Computed values

DFT-r2SCAN predicts that a (11-20)-oriented MgCN2 surface (P63/mmc) (8.1 Å film) has an electron affinity of 1.70 eV.

rev-vdW-DF2 predicts that a (100)-oriented In2STe2 surface (Imm2) (6.5 Å film) has an electron affinity of 4.22 eV.

DFT-PBEsol gives a (10-11)-oriented ilmenite-type MgGeO3 surface (8.2 Å film) an electron affinity of 3.50 eV.

DFT-HSE06 predicts that the (001) surface of LaSeO3F (P21/m) (20.1 Å film) has an electron affinity of 0.89 eV.

TM predicts that an ultrathin sheet of AlInCl6 has an electron affinity of 3.74 eV.

DFT-HSE06 predicts that an ultrathin sheet of ScGeBiTe4 (R3m) (1 layer) (remark: doubtful) has an electron affinity of 4.79 eV.

DFT-PBEsol predicts that the (100) surface of Zn3SSe2 (I-4m2) (3.9 Å film) has an electron affinity of 3.30 eV.

DFT-PBEsol predicts that a (11-20)-oriented VMnKF6 surface (P312) (8.2 Å film) has an electron affinity of 4.26 eV.

DFT-r2SCAN gives a (010)-oriented Sc2Se3 surface (P21/m) (7.6 Å film) an electron affinity of 4.31 eV.

DFT-PBEsol gives a slab cut parallel to the (100) plane of GeTe (about 12 Å thick, with Pb for the outermost Ge) an electron affinity of 3.88 eV.

DFT-PBEsol predicts that a (100)-oriented Ag2MgGeSe4 surface (I-4) (11.9 Å film) has an electron affinity of 4.96 eV.

rev-vdW-DF2 predicts that a (11-20) film of Sr2AsI (about 9 Å thick (on the ordered crystal's own axes), with Sb for the outermost As) has an electron affinity of 2.92 eV.